AuSbO4 in I-4
functional: mBJ
remark: doubtful
directional harmonic mean hole mass ⟨1/m_h*⟩⁻¹: 3.073 m_0

Zn5Se4Te in R3m
functional: TASK
directional harmonic mean hole mass ⟨1/m_h*⟩⁻¹: 0.356 m_0

Cs2TaOI4Br in I4mm
functional: r2SCAN+D3(BJ)-ATM
remark: doubtful
directional harmonic mean hole mass ⟨1/m_h*⟩⁻¹: 0.761 m_0

MgOCl in C2/m
functional: rVV10
remark: doubtful
directional harmonic mean hole mass ⟨1/m_h*⟩⁻¹: 1.703 m_0

ordered YSc0.5Ga0.5N2 in R3m
functional: DFT-PBEsol
directional harmonic mean hole mass ⟨1/m_h*⟩⁻¹: 0.590 m_0
VRH shear modulus G: 80.04 GPa
Hill Young's modulus E_H: 210.0 GPa
C11: 323.3 GPa
C12: 138.5 GPa

CsNa2LaCl6 in R3
functional: r2SCAN+D3(BJ)-ATM
remark: doubtful
directional harmonic mean hole mass ⟨1/m_h*⟩⁻¹: 2.946 m_0

Rb2YGaBr6 in R-3
functional: vdW-DF3-opt1
remark: doubtful
directional harmonic mean hole mass ⟨1/m_h*⟩⁻¹: 0.838 m_0

TlSbF4 in C2
functional: DFT-PBEsol
remark: doubtful
directional harmonic mean hole mass ⟨1/m_h*⟩⁻¹: 2.630 m_0

Ca2LiO2Br in R-3m
functional: DFT-PBEsol
directional harmonic mean hole mass ⟨1/m_h*⟩⁻¹: 0.899 m_0
VRH shear modulus G: 21.43 GPa
Hill Young's modulus E_H: 57.45 GPa
C11: 108.8 GPa
C12: 44.24 GPa

Ba4Tl3InBi3As in Cm
functional: DFT-PBEsol
directional harmonic mean hole mass ⟨1/m_h*⟩⁻¹: 0.477 m_0
VRH shear modulus G: 15.65 GPa
Hill Young's modulus E_H: 40.09 GPa
maximum phonon frequency at Γ (simulation cell): 132.5 1/cm
E_mix (ref. Ba4Tl3InAs4 and Ba4Tl3InBi4, both Cm): 8.997 meV atom⁻¹
Poisson's ratio (Hill): 0.281

ordered Mg0.25Zn0.75Se0.5Te0.5 in Pm
functional: DFT (r2SCAN)
directional harmonic mean hole mass ⟨1/m_h*⟩⁻¹: 0.274 m_0

Rb2Pd3Se4 in Fmmm
functional: rMS-RPBEl
remark: doubtful
directional harmonic mean hole mass ⟨1/m_h*⟩⁻¹: 1.625 m_0

HfV2MoO6 in R3
functional: DFT (r2SCAN)
remark: doubtful: the gap is so narrow that the bands may be inverted
directional harmonic mean hole mass ⟨1/m_h*⟩⁻¹: 4.497 m_0

Y3NO3 in R-3m
functional: r2SCAN+rVV10
directional harmonic mean hole mass ⟨1/m_h*⟩⁻¹: 0.954 m_0

LuBrI2 in P2_1/m
functional: r2SCAN+D3(BJ)
remark: doubtful
directional harmonic mean hole mass ⟨1/m_h*⟩⁻¹: 0.591 m_0

Pb2HgSeS2 in C2/c
functional: DFT (r2SCAN)
directional harmonic mean hole mass ⟨1/m_h*⟩⁻¹: 0.403 m_0
VRH shear modulus G: 15.68 GPa
Hill Young's modulus E_H: 40.68 GPa
Poisson's ratio (Hill): 0.297
polycrystalline P-wave velocity: 2.640 km s⁻¹

ZrSi2C3 in Imm2
functional: DFT-PBEsol
remark: doubtful: the gap is so narrow that the bands may be inverted
directional harmonic mean hole mass ⟨1/m_h*⟩⁻¹: 0.790 m_0

CuCNO in P6_3mc
functional: r2SCAN+D3(BJ)
remark: doubtful
directional harmonic mean hole mass ⟨1/m_h*⟩⁻¹: 2.073 m_0

AuInTe2 in P1
functional: DFT-PBEsol
directional harmonic mean hole mass ⟨1/m_h*⟩⁻¹: 0.604 m_0
VRH shear modulus G: 12.51 GPa
Hill Young's modulus E_H: 32.59 GPa
Poisson's ratio (Hill): 0.303
polycrystalline P-wave velocity: 2.363 km s⁻¹

K2NaTaO8 in I-42m
functional: DFT (r2SCAN)
directional harmonic mean hole mass ⟨1/m_h*⟩⁻¹: 3.443 m_0

Ti4Pt4SnSi3 in I-42m
functional: DFT-PBEsol
directional harmonic mean hole mass ⟨1/m_h*⟩⁻¹: 0.744 m_0
VRH shear modulus G: 70.92 GPa
Hill Young's modulus E_H: 186.9 GPa
C11: 237.6 GPa
C12: 136.5 GPa

Na2HgBr3Cl in Cm
functional: DFT (LDA)
remark: doubtful
directional harmonic mean hole mass ⟨1/m_h*⟩⁻¹: 0.973 m_0

CaBi2S4 in R-3m
functional: r2SCAN+rVV10
directional harmonic mean hole mass ⟨1/m_h*⟩⁻¹: 0.887 m_0

ordered Ba1.5Sr0.5MgP2 in Cm
functional: DFT (LDA)
directional harmonic mean hole mass ⟨1/m_h*⟩⁻¹: 0.493 m_0

Lu4O4H3F in Pm
functional: OFR2
directional harmonic mean hole mass ⟨1/m_h*⟩⁻¹: 0.854 m_0

K3F2Br in Immm
functional: hybrid DFT (HSE06)
remark: doubtful
directional harmonic mean hole mass ⟨1/m_h*⟩⁻¹: 1.588 m_0

LiAgAl2Te2Se2 in C2
functional: r2SCAN+rVV10
remark: doubtful
directional harmonic mean hole mass ⟨1/m_h*⟩⁻¹: 0.620 m_0

CaHgSe2 in R-3m
functional: WC
directional harmonic mean hole mass ⟨1/m_h*⟩⁻¹: 0.375 m_0

AlGa2BSb3As in Pm
functional: hybrid DFT (HSE06)
directional harmonic mean hole mass ⟨1/m_h*⟩⁻¹: 0.152 m_0
E_mix (ref. AlB3Sb3As and AlGa3Sb3As, both Pm): 34.83 meV atom⁻¹

HgInF5 in Cmcm
functional: DFT-PBEsol
remark: doubtful
directional harmonic mean hole mass ⟨1/m_h*⟩⁻¹: 2.992 m_0

YGaCO in R-3m
functional: DFT-PBEsol
directional harmonic mean hole mass ⟨1/m_h*⟩⁻¹: 0.291 m_0
VRH shear modulus G: 98.09 GPa
Hill Young's modulus E_H: 243.5 GPa
C11: 310.4 GPa
C12: 77.32 GPa

ordered CdAl0.75Ga0.25AsO in P1
functional: r2SCAN+D3(BJ)-ATM
directional harmonic mean hole mass ⟨1/m_h*⟩⁻¹: 0.597 m_0